Calculated properties

hybrid DFT (HSE06) run on quartz (SiO2) [P3_221], Mg(Si)-Mg(Si) associate, in its lowest form at each charge (remark: it may have changed its form; not checked against measurements) finished: E_form(ε_biax = -2%) − E_form(ε_biax = 0), (001) plane, q = -2, E_F = E_V = 33 meV, formation energy at -1% strain under [100] uniaxial stress relative to the unstrained crystal, charge state -2, energetically most favourable orientation, Fermi level at the valence band maximum = -45 meV
hybrid DFT (HSE06) run on m-ZrO2, Cl(O)-La(Zr) associate, in its lowest form at each charge (remark: it may have changed its form; not checked against measurements) finished: E_form(ε_biax = -2%) − E_form(ε_biax = 0), (001) plane, q = +2, E_F = E_V = 452 meV
hybrid DFT (HSE06) run on alpha-Al2O3, F(O)-Hf(Al) associate, in its lowest form at each charge (remark: a charge isn't stable at this strain; not checked against measurements) finished: strain-induced shift in formation energy under -2% in-plane biaxial strain on (001), charge state q = 0 = 1059 meV